rev-vdW-DF2 predicts that antiparallel (AP) GaSe-type AlSe bilayer, stacked AbbA CbbC from bottom to top (anion positions in capital letters, lowest atomic plane first) (remark: not checked against measurements) has an in-plane rigid-layer mode frequency of 15.1 cm^-1 and an interlayer breathing frequency ω$_{LB}$ in the rigid-layer model of 29.0 cm^-1.
rev-vdW-DF2 predicts that a parallel bilayer of CdI2-type PbBr2 in AbC AbC stacking (sites lettered from the bottom, anions in capitals) (remark: not checked against measurements) has an in-plane rigid-layer mode frequency of 13.2 cm^-1 and an interlayer breathing frequency ω$_{LB}$ in the rigid-layer model of 21.7 cm^-1.